{"formula": "La2Ir5B4", "sg": "Fmmm", "case": "Ru substituting for Ir (site 2 of 3), 1 in 15", "xc": "OFR2", "remark": "doubtful: it includes the strain energy of another functional's geometry", "substitution energy [eV]": 0.02}
{"formula": "Sc3AsS2", "sg": "#164", "case": "Si-on-As substitution, 1 out of 4", "xc": "PBEsol+SOC", "substitution energy [eV]": 1.43}
{"formula": "GaRh3Y2Ge4", "sg": "#115", "case": "Cd-on-Ga substitution, 1 out of 4", "xc": "r2SCAN+rVV10+SOC", "remark": "doubtful: it includes the strain energy of another functional's geometry", "substitution energy [eV]": 0.46}
{"formula": "V7Ge", "sg": "#200", "case": "Sn-on-Ge substitution, 1 out of 4", "xc": "AM05", "remark": "doubtful: it includes the strain energy of another functional's geometry", "substitution energy [eV]": 1.22}
{"formula": "CaSr4Ba7", "sg": "#164", "case": "Y-on-Sr substitution (site 1 of 2), 1 out of 16", "xc": "r²SCAN", "remark": "doubtful: the cells may be in different spin or electronic states, so their differences needn't come from the stated change", "substitution energy [eV]": -0.28}
{"formula": "MnN", "sg": "#139", "case": "As-on-Mn substitution, 1 out of 16", "xc": "HSE", "substitution energy [eV]": 1.97}
{"formula": "Cu2LiKBr4", "sg": "#23", "case": "Mg-on-Li substitution, 1 out of 4", "xc": "r²SCAN", "substitution energy [eV]": 2.20}
{"formula": "Al2NiO4", "sg": "#141", "case": "Pb-on-Al substitution, 1 out of 8", "xc": "GGA-PBEsol", "substitution energy [eV]": 7.07}
{"formula": "KIrS2", "sg": "R3m", "case": "Se substituting for S (site 1 of 2), 1 in 14", "xc": "GGA-PBEsol", "substitution energy [eV]": 0.42}
{"formula": "Ni3MnSr2Ge4", "sg": "#21", "case": "Ag-on-Ni substitution (5-fold site), 1 out of 9", "xc": "WC", "remark": "doubtful: it includes the strain energy of another functional's geometry", "substitution energy [eV]": 0.64}
{"formula": "TaPd", "sg": "P4/nmm", "case": "Ca substituting for Ta, 1 in 16", "xc": "PET-MAD-S 1.6 (machine-learned potential)", "substitution energy [eV]": 1.52}
{"formula": "Zn2Ca3As4", "sg": "#12", "case": "Mg-on-Zn substitution, 1 out of 8", "xc": "GGA-PBEsol", "substitution energy [eV]": -0.41}
{"formula": "La2Pd3ZnSn4", "sg": "C222", "case": "Sb substituting for Sn (site 1 of 3), 1 in 12", "xc": "rev-vdW-DF2", "remark": "doubtful: it includes the strain energy of another functional's geometry", "substitution energy [eV]": 0.06}
{"formula": "beta-MoZnO4", "case": "Fe-on-Zn substitution, 1 out of 4", "xc": "r2SCAN+rVV10", "remark": "doubtful: it includes the strain energy of another functional's geometry", "substitution energy [eV]": 0.52}
{"formula": "RhIrLa2P2O2", "sg": "#115", "case": "Mn-on-Rh substitution, 1 out of 4", "xc": "HSE", "remark": "doubtful", "substitution energy [eV]": 1.20}
{"formula": "WTa15", "sg": "#221", "case": "Nb-on-Ta substitution (site 1 of 4), 1 out of 30", "xc": "GGA-PBEsol", "substitution energy [eV]": 0.00}
{"formula": "L21 AlCu2Ti", "case": "Ge-on-Al substitution, 1 out of 8", "xc": "r2SCAN+SOC", "substitution energy [eV]": 0.92}
{"formula": "Au2Nb", "sg": "#191", "case": "Pb-on-Nb substitution, 1 out of 9", "xc": "HSE", "remark": "doubtful", "substitution energy [eV]": 1.88}
{"formula": "Ta2Hf2CN3", "sg": "#164", "case": "Mo-on-Ta substitution, 1 out of 8", "xc": "LDA", "remark": "doubtful: it includes the strain energy of another functional's geometry", "substitution energy [eV]": 1.37}
{"formula": "NiFeSr2O6", "sg": "#225", "case": "Mn-on-Fe substitution, 1 out of 4", "xc": "GGA-PBEsol", "remark": "doubtful", "substitution energy [eV]": -1.01}
{"formula": "HfTi7C2N2", "sg": "Pmm2", "case": "Si substituting for C (site 2 of 2), 1 in 8", "xc": "HSE", "substitution energy [eV]": 2.82}
{"formula": "Sc5SiS5", "sg": "#12", "case": "Lu-on-Sc substitution (site 1 of 3), 1 out of 20", "xc": "HSE", "substitution energy [eV]": -0.01}
{"formula": "Nb3Si2", "sg": "#127", "case": "Au-on-Si substitution, 1 out of 12", "xc": "HSE", "substitution energy [eV]": 1.42}
{"formula": "RhIn5", "sg": "Pmma", "case": "Zn substituting for In (site 1 of 4), 1 in 20", "xc": "MACE-MPA-0 (machine-learned potential)", "substitution energy [eV]": -0.03}